Computed values

| Formula | Space group | Theory | Result |
|---|---|---|---|
| Ga4TiO8 | C2/m | an optimally tuned hybrid (PBE-based) | tuned short-range exact-exchange mixing parameter 23.9 %; Wannier function spread (tuning orbital) 1.06 Å² |
| mercurous tungstate (Hg2WO4) | C2/c | r2SCAN meta-GGA | density 9.39 g/cm³; energy above the convex hull of competing phases -29 meV atom⁻¹; cohesive energy of the solid 4.39 eV atom⁻¹ |
| (100)-oriented BiAlO3 surface | Pcca | r²SCAN+rVV10 | ionization potential 5.99 eV |
| ordered Sn0.5Ge0.5 | F-43m | r²SCAN+rVV10 | modulus of rigidity (G) 36 GPa; tensile modulus 89 GPa |